{"compound": "HoSb2O4Cl", "space_group": "P4/mmm", "method": "TASK", "total magnetic moment per atom [Bohr magnetons per atom]": 0.50}
{"compound": "B2 NiMn", "space_group": "Pm-3m", "method": "PBEsol", "total magnetic moment per atom [Bohr magnetons per atom]": 2.16}
{"compound": "KV2Br6", "space_group": "P-31m", "system": "FM", "method": "vdW-DF-cx", "total magnetic moment per atom [Bohr magnetons per atom]": 0.56}
{"compound": "VSTe", "space_group": "I212121", "system": "same cell size and shape as SnSTe", "method": "AM05", "total magnetic moment per atom [Bohr magnetons per atom]": 0.33}
{"compound": "GdMnSi", "space_group": "P4/nmm", "method": "r2SCAN+SOC", "total magnetic moment per atom [Bohr magnetons per atom]": 3.21, "observed": "saturation moment per atom = 1.7 μB (PbFCl type, 77 K, magnetisation)"}
{"compound": "Cs5CoSeO2", "space_group": "P4/mmm", "method": "LDA+U", "total magnetic moment per atom [Bohr magnetons per atom]": 0.22}
{"compound": "cubic Mn3B7O13Br", "system": "spin-parallel state", "method": "LDA", "total magnetic moment per atom [Bohr magnetons per atom]": 0.62}
{"compound": "CdGd3O", "space_group": "R-3m", "system": "-1% axial strain in the [0001] direction", "method": "PBEsol", "total magnetic moment per atom [Bohr magnetons per atom]": 0.00}
{"compound": "Sr3NiN2O", "space_group": "P4/mmm", "system": "+1.5% biaxial strain in the (001) plane, other dimensions held", "method": "HSE06", "total magnetic moment per atom [Bohr magnetons per atom]": 0.00}
{"compound": "Ni5Ge", "space_group": "C2/m", "method": "r2SCAN", "total magnetic moment per atom [Bohr magnetons per atom]": 0.28}
{"compound": "BaTi2AlO6", "space_group": "Cm", "system": "+2% [001] uniaxial strain, lateral dimensions fixed", "method": "PBEsol", "total magnetic moment per atom [Bohr magnetons per atom]": 0.10}
{"compound": "CoNi4Ag3", "space_group": "P4mm", "system": "-1.5% biaxial strain parallel to (100)", "method": "PBEsol", "total magnetic moment per atom [Bohr magnetons per atom]": 0.46}